r2SCAN and r2SCAN+rVV10 predicts that Ag2WSe4 (space group I-42m) (remark: signs depend on the cell's orientation) has a Pockels tensor component r41 of -3.16 pm/V and a Pockels tensor component r63 of -2.88 pm/V.